Calculated properties

crystal  space group  method  result  measured
Sn3Pt12Mn  P4/mmm, No. 123  r2SCAN  Mn 3d electron count per atom (filled states) 5.4; occupied Mn 3d band centre relative to E_F -2.77 eV; Pt 5d electron count per atom (filled states) 9.0; occupied Pt 5d band centre relative to E_F -3.37 eV; Sn 5s electron count per atom (filled states) 1.4; occupied Sn 5s band centre relative to E_F -8.07 eV  -
Bi5SnLa2  Cmmm, No. 65  r2SCAN+rVV10  worst-axis ρ_0λ 13.5 ×10⁻¹⁶ Ω m²  -
LaLiRb2Br6  P2_1/c, No. 14  r2SCAN+rVV10  formation energy relative to the convex hull 43 meV atom⁻¹; E_coh 3.70 eV per atom; D_calc 3.94 g/cc  LaLiRb2Br6 (phase not stated): density 3.9 g/cm³ (Ce-doped)
La4IrGa12  Im-3m  r2SCAN  plasma frequency ω_p 3.51 eV; rms band velocity at the Fermi level 5.58 ×10⁵ m/s; figure of merit ρ_0λ 24.0 ×10⁻¹⁶ Ω m²  -
Rh2PdTe2  Ibam, No. 72  r2SCAN  DOS at E_F 0.29 per eV per atom  -
C12H12N4  P2_1/c, No. 14  r2SCAN+rVV10  elastic stiffness C11 29.3 GPa; elastic stiffness C12 7.5 GPa; elastic stiffness C13 5.6 GPa; elastic stiffness C22 18.6 GPa; elastic stiffness C23 12.9 GPa; elastic stiffness C33 21.4 GPa  -
TlBS3  P21/c  r2SCAN  hole mass 11° off the a-axis 0.96 m_e; hole mass along the b-axis 2.1 m_e; hole mass 11° off the ab-plane normal 2.9 m_e  -
Mg4SrGe2  P4_2/mnm, No. 136  r2SCAN  bulk modulus B_0 49 GPa  -
MgHf2Zr3  P4/mmm  r2SCAN  NN Hf–Zr separation 3.12 Å; NN Mg–Mg separation 3.15 Å; NN Zr–Zr separation 3.15 Å  -
AuCl  I41/amd  r2SCAN+rVV10  electron density-of-states effective mass 0.19 m_e; 300 K effective density of conduction-band states N_C 2.1e+18 cm⁻³; ΔE to next CB 0.23 eV; valence-band hole effective mass 0.56 m_e; density-of-states mass m_d* for holes 0.90 m_e; effective DOS N_v (T = 300 K) 2.1e+19 cm⁻³  -
SnIn5Mg8  I-4, No. 82  r2SCAN  In 5s electron count per atom (filled states) 1.6; occupied In 5s band centre relative to E_F -5.45 eV; In 5p electron count per atom (filled states) 3.0; occupied In 5p band centre relative to E_F -2.56 eV; Sn 5s electron count per atom (filled states) 1.8; occupied Sn 5s band centre relative to E_F -7.11 eV  -
TaIr3In2  P4/mmm  r2SCAN  average Bader volume of Ta 12.3 Å3; average Bader volume of Ir 19.5 Å3; average Bader volume of In 14.1 Å3  -
MoNi7  P-6m2  r2SCAN  d(log moment)/d(log volume) 6.33; inverse volume compressibility 234 GPa  -
silicon carbide (SiC)  P6_3mc, No. 186  HSE06  calculated smallest valence-to-conduction band separation at the same k-point 4.08 eV; calculated E_g^SOC 2.87 eV  SiC (4H, P63mc): band gap 3.26 eV (indirect); SiC (cubic, F-43m): smallest direct gap 6.0 eV (300 K)
Bi3RbO4Br2  Amm2, No. 38  r2SCAN shifted to the HSE06 gap+SOC  static refractive index n(0) 2.21; high-frequency relative permittivity 4.89; refractive index n (λ = 589 nm) 2.33; birefringence in the long-wavelength limit 0.187; refractive-index anisotropy at 589 nm 0.227; Abbe's number 13  -
C22H23ClN2O3  P1, No. 1  r2SCAN+rVV10 shifted to the HSE06 gap  static refractive index n(0) 1.72; high-frequency relative permittivity 2.95; refractive index n (λ = 589 nm) 1.75; birefringence in the long-wavelength limit 0.123; refractive-index anisotropy at 589 nm 0.137; Abbe's number 34  -